{"compound": "InGaZnO4 with an amorphous structure", "system": "In atom (bonded to 5 O; 3.53 Å from the defect) at interstitial H (charge +1; as a hydroxyl; nearest metals Zn at 2.2 Å, Zn at 2.4 Å, In at 2.5 Å, Ga at 2.7 Å and Ga at 2.8 Å)", "method": "r2SCAN", "remark": "such values missed their lab check, which had only other elements; a learned potential made the glass", "quadrupole coupling C_Q of ¹¹⁵In [MHz]": -269, "field-gradient asymmetry η": 0.70}
{"compound": "In2O3 with an amorphous structure", "system": "In atom (neighbours O at 2.11, 2.12, 2.17, 2.20, 2.25 and 2.54 Å; nearest metal In at 3.21 Å; 2.58 Å from the defect) at interstitial H (charge +1; as a hydroxyl; nearest metals In at 2.6 Å, In at 2.6 Å, In at 2.6 Å, In at 3.1 Å and In at 3.5 Å)", "method": "r2SCAN", "remark": "such values missed their lab check, which had only other elements; a learned potential made the glass", "quadrupole coupling C_Q of ¹¹⁵In [MHz]": 215, "field-gradient asymmetry η": 0.69}
{"compound": "amorphous 4:1:1 indium-gallium-zinc oxide", "system": "In atom (bonded to 6 O; 3.81 Å from the defect) at an O vacancy (charge +2; the missing O was bonded to 3 In and 1 Zn; nearest metals In at 2.4 Å, In at 2.6 Å, Zn at 2.6 Å, In at 2.7 Å and In at 3.3 Å)", "method": "HSE06 on r²SCAN geometries", "remark": "such values missed their lab check, which had only other elements; a learned potential made the glass", "quadrupole coupling C_Q of ¹¹⁵In [MHz]": 131}
{"compound": "amorphous InGaO_x (In/Ga = 1/1)", "system": "In atom (bonded to 5 O; 2.78 Å from the defect) at interstitial H (charge +1; as a hydroxyl; nearest metals In at 2.7 Å, In at 2.7 Å, Ga at 2.8 Å, In at 2.8 Å and In at 2.9 Å)", "method": "LAK on r²SCAN geometries", "remark": "such values missed their lab check, which had only other elements; a learned potential made the glass; includes a lasting rearrangement of the glass", "quadrupole coupling C_Q of ¹¹⁵In [MHz]": 197}